{"compound": "MoC(10-10) grown on MgO(100)", "method": "r2SCAN+rVV10", "shortest distance across [Å]": 2.31, "interface dipole [eV]": 1.33}
{"compound": "NiAl(110) grown on Sc2O3(110)", "method": "r2SCAN+rVV10", "shortest distance across [Å]": 1.84, "interface dipole [eV]": 2.26}
{"compound": "Mo(110) grown on Cu2ZnGeSe4(001)", "method": "r2SCAN+rVV10", "shortest distance across [Å]": 2.53, "interface dipole [eV]": -0.0724}
{"compound": "LaGa2(0001) grown on AlGaN2(100) [wurtzite (11-20)]", "method": "r2SCAN+rVV10", "shortest distance across [Å]": 2.30, "interface dipole [eV]": -1.46}
{"compound": "Fm-3m TiN(100) on Fm-3m CdF2(110), fit 2", "method": "r2SCAN+rVV10", "shortest distance across [Å]": 2.00, "interface dipole [eV]": -0.920}
{"compound": "Au(111) grown on ZnO(11-20)", "method": "r2SCAN+rVV10", "shortest distance across [Å]": 2.39, "interface dipole [eV]": 0.111}
{"compound": "ZrC(100) grown on ZnSe(110)", "method": "r2SCAN+rVV10", "shortest distance across [Å]": 2.00, "interface dipole [eV]": -0.520}
{"compound": "Fm-3m ZrO2(110) on P3221 SiO2(10-10)", "method": "r2SCAN+rVV10", "shortest distance across [Å]": 1.61}